First-principles data

Compound & Case & Functional & Remark & Result \\
\hline
amorphous MgSiO3 & one H2O molecule & transition-state theory on rev-vdW-DF2 on r²SCAN+rVV10 geometries & not checked against measurements; a learned potential made the glass; for the intact gas, which may also react with the glass; uncertain by an order of magnitude or more; a real film may be far more permeable; in some cells a lower path may be missing, or one of the path's saddles is unconfirmed, so the barrier may be too low, or the gas reacts beyond the saddle, or the top is approximate, as no saddle converged & base-10 logarithm of the dilute-gas permeability P in mol/(m s Pa) at 200 °C, median across 5 cells -32.0; base-10 logarithm of the dilute-gas permeability P in mol/(m s Pa) at 400 °C, median across 5 cells -27.1; base-10 logarithm of the dilute-gas permeability P in mol/(m s Pa) at 900 °C, median across 5 cells -22.1 \\
a-SiO2 (normal density, bond-switching model) & one HCl molecule, at one cell's bottleneck, in a ring of 7 Si and 7 O atoms, centred 2.36 Å from the nearest atom of the undisturbed glass, closest contact H to O 1.47 Å & transition-state theory on r²SCAN+rVV10 & not checked against measurements; the glass is a bond-switching model; uncertain by an order of magnitude or more; a real film may be far more permeable & log10 of that cell's dilute-gas permeability in mol/(m s Pa) at 200 °C -26.6; log10 of that cell's dilute-gas permeability in mol/(m s Pa) at 400 °C -23.3; log10 of that cell's dilute-gas permeability in mol/(m s Pa) at 900 °C -19.9 \\
amorphous Y2Si2O7 & one triplet O2 molecule, at one cell's bottleneck, centred 1.75 Å from the nearest atom of the undisturbed glass, closest contact O to O 2.23 Å & transition-state theory on r²SCAN+rVV10 & not checked against measurements; a learned potential made the glass; bonds of the glass change; the search can miss sites where the gas takes an electron or reacts; what the saddle joins is unconfirmed; the barrier is only a lower bound for its path; the gas is partly an ion, which semilocal DFT favours; some of the gas's spin passes to the glass; one of the path's saddles is unconfirmed, so the barrier may be too low; a lower path may be missing; uncertain by an order of magnitude or more; a real film may be far more permeable & log10 of that cell's dilute-gas permeability in mol/(m s Pa) at 25 °C -61.9; log10 of that cell's dilute-gas permeability in mol/(m s Pa) at 200 °C -44.8; log10 of that cell's dilute-gas permeability in mol/(m s Pa) at 400 °C -36.1; log10 of that cell's dilute-gas permeability in mol/(m s Pa) at 900 °C -27.2 \\
P2O5-SiO2 glass with an atomic ratio Si:P of 8:1 (model composition Si32P4O74) & one NO molecule, at one cell's bottleneck, in a ring of 6 Si, 2 P and 8 O atoms, centred 1.5 Å from the nearest atom of the undisturbed glass, closest contact N to O 2.16 Å & transition-state theory on r²SCAN+rVV10 & not checked against measurements; the glass is a bond-switching model; the search can miss sites where the gas takes an electron or reacts; uncertain by an order of magnitude or more; a real film may be far more permeable & log10 of that cell's dilute-gas permeability in mol/(m s Pa) at 25 °C -29.3; log10 of that cell's dilute-gas permeability in mol/(m s Pa) at 200 °C -24.3; log10 of that cell's dilute-gas permeability in mol/(m s Pa) at 400 °C -21.7; log10 of that cell's dilute-gas permeability in mol/(m s Pa) at 900 °C -18.9 \\
amorphous TiSi2O6 & one H2O molecule, at one cell's bottleneck, in a ring of 4 Ti, 6 Si and 10 O atoms, centred 2.05 Å from the nearest atom of the undisturbed glass, closest contact H to O 1.82 Å & transition-state theory on r²SCAN+rVV10 & not checked against measurements; a learned potential made the glass; may hold only below about 10^-4 Pa; a lower path may be missing; uncertain by an order of magnitude or more; a real film may be far more permeable & log10 of that cell's dilute-gas permeability in mol/(m s Pa) at 25 °C -18.1 \\
CaMgSi2O6 glass & one H2 molecule, at one cell's bottleneck, in a ring of 1 Ca, 2 Mg, 2 Si and 5 O atoms, centred 1.73 Å from the nearest atom of the undisturbed glass, closest contact H to O 1.81 Å & transition-state theory on r²SCAN+rVV10 & not checked against measurements; a learned potential made the glass; uncertain by an order of magnitude or more; a real film may be far more permeable & log10 of that cell's dilute-gas permeability in mol/(m s Pa) at 25 °C -39.7; log10 of that cell's dilute-gas permeability in mol/(m s Pa) at 200 °C -30.1; log10 of that cell's dilute-gas permeability in mol/(m s Pa) at 400 °C -25.3; log10 of that cell's dilute-gas permeability in mol/(m s Pa) at 900 °C -20.4 \\
GeS2 glass & one HCl molecule & transition-state theory on rev-vdW-DF2 on r²SCAN+rVV10 geometries & not checked against measurements; a learned potential made the glass; may hold only below about 10^4 Pa; for the intact gas, which may also react with the glass; may be too low, as a cell with no path isn't counted; uncertain by an order of magnitude or more; a real film may be far more permeable; in some cells the top is approximate, as no saddle converged & base-10 logarithm of the dilute-gas permeability P in mol/(m s Pa) at 25 °C, median across 4 cells -22.3 \\
amorphous GeSe2 & one Kr atom, at one cell's bottleneck, centred 2.32 Å from the nearest atom of the undisturbed glass, closest contact Kr to Se 3.37 Å & transition-state theory on r²SCAN+rVV10 & not checked against measurements; a learned potential made the glass; uncertain by an order of magnitude or more; a real film may be far more permeable & log10 of that cell's dilute-gas permeability in mol/(m s Pa) at 25 °C -27.5; log10 of that cell's dilute-gas permeability in mol/(m s Pa) at 200 °C -22.5; log10 of that cell's dilute-gas permeability in mol/(m s Pa) at 400 °C -20.0 \\